Simulation summary

SrCaV2O6 in P4/mmm / GGA-PBE (remark: doubtful) / net spin moment: 0.1 μB per atom